Hf4In [Immm, #71]
functional: r2SCAN meta-GGA
average volume per atom: 22.1 A^3/atom

C2MoNb [P63/mmc, #194]
functional: r2SCAN meta-GGA
average volume per atom: 11.1 A^3/atom

Ca2Ir3Pb [R-3m, #166]
functional: BEEF-vdW
remark: doubtful: it includes the strain energy of another functional's geometry
formation energy from the elements: -0.22 eV atom⁻¹

ε-CFe3
functional: DFT (PBEsol)
net magnetization: 1.37 μB/atom
measured: CFe3 (cementite, Pnma): saturation moment per atom 1.2 μB (291 K, average per Fe atom at 18 C)

Al2PSbSi2 [Pc, #7], 2/2 superlattice
functional: HSE06 hybrid DFT
me*: 0.35 mₑ

C6MoSi3VW [P3m1, #156], 1/1 superlattice
functional: SCAN
remark: doubtful: it includes the strain energy of another functional's geometry
formation energy from the elements: 0.16 eV atom⁻¹

NiIr2Si2 [P-3m1]
functional: HSE06 hybrid DFT
calculated Eg: 0.00 eV

CsH2RbTe2 [P21/m, #11], 2/2 superlattice
functional: DFT-LDA
hole conductivity effective mass (directional harmonic mean): 0.730 mₑ

ZrGeO4 [Cmmm]
functional: rigid-ion Morse (force field)
incompressibility: 275 GPa
measured: ZrGeO4 (I41/a): bulk modulus 238 GPa

CoCu2Ta [Pmmn, #59]
functional: v2-sregTM
near-Fermi-level density of states (DOS, window half-width ≈ 0.4 eV): 0.509 states/eV per atom

NiZn3 [I4/mmm, #139]
functional: PBEsol+DMFT
max. long-lived d moment (PM state): 0.026 Bohr magnetons
max. d-shell μ_inst: 0.871 Bohr magnetons
quasiparticle mass enhancement 1/Z: 1.113

Ba4PdPtSr6 [Pmmn, #59], 2/2 superlattice
functional: r2SCAN meta-GGA
average volume per atom: 50.9 A^3/atom

AgCaSr [Cmcm, #63]
functional: DFT-LDA
remark: doubtful: it includes the strain energy of another functional's geometry
formation energy from the elements: -0.12 eV atom⁻¹

FeNi4 [I4/m, #87]
functional: DFT (PBEsol)
formation energy from the elements: -0.04 eV atom⁻¹

NaSrSb [F-43m]
functional: r2SCAN meta-GGA
formation energy from the elements: -0.98 eV atom⁻¹

Ba2MoO8W [P2/c, #13], 2/2 superlattice
functional: DFT (PBEsol)
me*: 2.21 mₑ